Calculated properties

Ba4LiSb3O12 (space group Im-3m), Sr_Ba center, 1 in 8 / r2SCAN / unit-cell parameter a 8.215 Å / mean dopant–neighbour distance over the 12 closest atoms 2.867 Å / volume change per atom -0.870 %
CuNiTa (space group P-6m2) / PET-OMat-S (machine-learned potential) / mean atomic volume 13.4 Å³ per atom
Sc3Au3Zn2Sn (space group Amm2) / vdW-DF3-opt2 (remark: doubtful: it includes the strain energy of another functional's geometry) / energy of mixing ΔE_mix (reference states: ScAuSn and ScAuZn, both in space group P-62m) -37.48 meV atom⁻¹
Sn2Ge8Se3S3Te4 (space group Amm2) / r2SCANh (remark: doubtful) / calculated Eg 0.59 eV
Ba2SrNBi (space group P2/m), As_Bi center, 1 in 6 / BEEF-vdW / calculated highest occupied to lowest unoccupied eigenvalue gap 0.000 eV
Ga5In2P2As5 (space group Imm2), V_As (q = 0) center (site 5 of 5), 28-atom cell, from the pure elements / PBEsol / E_form 2.67 eV
Ni2B (space group I4/mcm), Al substituting for B, 25% Al / v2-sregTM (remark: doubtful: the k-mesh, or the interpolation on it, may be too coarse) / N(E) within ~0.4 eV of EF 0.666 states/eV per atom
Cu4Ce4O4TeS3 (space group I4mm) / SevenNet-0 (machine-learned potential) / bulk modulus B 76 GPa
CuF3, V_Cu (q = 0) center in a sheet, 32-atom cell / HISS / calculated widest band gap in the vicinity of the Fermi level 3.011 eV / calculated highest occupied to lowest unoccupied eigenvalue gap 3.011 eV / total spin magnetic moment of the cell 11 μ_B / largest local magnetic moment (spin contribution) 1.336 μ_B
Sc2MgSe(11-20) surface (space group R-3m), 9.0 Å film / LDA / E_vac − EF 3.44 eV
Ce4TeSe3F4 (space group I4mm) / SevenNet-0 (machine-learned potential) / bulk modulus B 58 GPa
SnCe(10-10) surface (space group P63/mmc), 7.5 Å film / BEEF-vdW / N(E) within ~0.2 eV of EF 4.503 states/eV per atom
Zr4N5 (space group I4/m) / PBEsol / frequency of the lowest Γ-point optical mode (negative values denote imaginary frequencies) 108.8 1/cm
NiCu5 (space group P-3m1), (11-20) surface, 5.0 Å film / PBEsol / E_vac − EF 4.56 eV
Ti2NAs (space group P63/mmc), neutral Ti vacancy, 32-atom cell, from the pure elements / r2SCAN / E_form 3.47 eV
Heusler Co2MnGa (space group Fm-3m), (110) surface, 6.0 Å film / rSCAN / total magnetic moment per atom 1.39 Bohr magnetons per atom
WC-type MoC, Mg_Mo center, 1 in 18 / LDA (remark: doubtful: it includes the strain energy of another functional's geometry) / substitution energy 3.65 eV
Nb7HfC6Si2 (space group P3m1) / MGGAC / N(E) within ~0.4 eV of EF 0.384 states/eV per atom
Rh2Ca2SiGeN2 (space group P21/m) / vdW-DF2 / N(E) within ~0.4 eV of EF 0.213 states/eV per atom
Ba2BiNbO6 (space group I4/m), neutral O vacancy (4-fold site), 40-atom cell, from the pure elements / optB86b-vdW (remark: doubtful: it includes the strain energy of another functional's geometry) / E_form 4.41 eV
Ta2SrBa3O9 (space group P63/m), Se_O center (5-fold site), 1 in 18 / BLYP / calculated widest band gap in the vicinity of the Fermi level 2.265 eV / calculated highest occupied to lowest unoccupied eigenvalue gap 2.265 eV
Hf2SiGeO8 (space group I-4m2) / PBEsol / calculated density 7.300 g/cc / mean distance to the closest neighbouring atom 1.759 Å / unit-cell parameter a 6.610 Å / length of lattice vector c 6.098 Å / mean interatomic distance between silicon and its 4 nearest neighbouring atoms 1.641 Å
Au8Sb (space group I4/mmm) / PBEsol / enthalpy of formation 0.03 eV/atom
Co3Cs2S4 (space group C2/m), Rb_Cs center, 1 in 8 / r2SCAN+rVV10 / total spin magnetic moment of the cell 36 μ_B / largest local magnetic moment (spin contribution) 2.497 μ_B
SnSSe, As_S center in a sheet, 1 in 12 / PBEsol / electron affinity χ 5.97 eV
epsilon-InSe (space group P-6m2), Cr_In center (site 1 of 2), 25% Cr / r2SCAN+rVV10 (remark: doubtful: the moment doesn't fit the electron count, so bands are partly filled on this k-mesh) / total spin magnetic moment of the cell 3.51 μ_B / largest local magnetic moment (spin contribution) 3.329 μ_B
ordered Cs1.5Rb0.5Te (space group P-4m2) / N12-SX / calculated widest band gap in the vicinity of the Fermi level 2.555 eV / calculated highest occupied to lowest unoccupied eigenvalue gap 2.555 eV
ordered Sr0.5Ca2.5Mg2 (space group P4/mmm) / PBEsol / N(E) within ~0.4 eV of EF 0.967 states/eV per atom
IrTi2Ge2(100) surface (space group P4/mnc), 9.6 Å film / r2SCAN+SOC / N(E) within ~0.2 eV of EF 0.535 states/eV per atom
Sr2LiSiO4F (space group P21/m), Na_Li center, 1 in 4 / PBEsol / substitution energy 0.93 eV
Y8CuAu5Zn2 (space group I4/mmm) / HSE06 (remark: doubtful: it includes the strain energy of another functional's geometry) / energy of mixing ΔE_mix (reference states: Y4Au3Zn and Y4Cu3Zn, both in space group P4/mmm) -5.344 meV atom⁻¹
Ti3Sn2N5 (space group C2/m), (100) surface, 20.0 Å film / PBEsol / mean distance to the closest neighbouring atom 2.003 Å / distance between the top and bottom atomic planes of the slab 22.36 Å / shortest interatomic distance 1.863 Å